Simulation summary

At the rev-vdW-DF2 level, the reaction SiCl2I2* → SiCl2I* + I* on Ni/Si-terminated NiSi(010) (axes b < a < c) shows a length of the breaking Si-I bond in the transition state of 2.81 Å, an imaginary frequency of the transition state (magnitude, rigid slab) of 42 cm⁻¹, a transition-state net Bader charge of the adsorbate of -0.29 e and a ΔZPE‡ (forward) of -0.02 eV.

At the rev-vdW-DF2 level, the surface reaction SiI₃CH₂CHCH₂_ads → SiI₂CH₂CHCH₂_ads + I_ads on CoSi₂(110), Co/Si termination shows a length of the breaking Si-I bond in the transition state of 2.56 Å, an imaginary frequency of the transition state (magnitude, rigid slab) of 52 cm⁻¹, a transition-state net Bader charge of the adsorbate of -1.19 e and a ΔZPE‡ (forward) of -0.03 eV.

According to rev-vdW-DF2, cleavage of SiH₂I₂* into SiH₂I* and I* on CsCl-structured RuSi(110) with Ru/Si termination and 5.1 preadsorbed I per nm² (cell cross-section 0.97 nm^2) (remark: the barrier may be too low, as DFT didn't follow the whole path) has a length of the breaking Si-I bond in the transition state of 3.10 Å, an imaginary frequency of the transition state (magnitude, rigid slab) of 74 cm⁻¹, a transition-state net Bader charge of the adsorbate of -0.17 e and a ΔZPE‡ (forward) of -0.06 eV.